First-principles data

1. MnCo (P-6m2), (11-20) surface, 7.3 Å film: DFT-PBE (remark: doubtful) magnetic moment 1.01 Bohr magnetons per atom
2. KRbCrF6 (F-43m, no. 216): DFT-PBE magnetic moment 0.22 Bohr magnetons per atom
3. NiAg (Pm-3m, no. 221), (110) face, 4.2 Å film: DFT-PBE magnetic moment 0.27 Bohr magnetons per atom
4. NbV2MoO6 (R3, no. 146): PBE+D2 (remark: doubtful) magnetic moment 0.28 Bohr magnetons per atom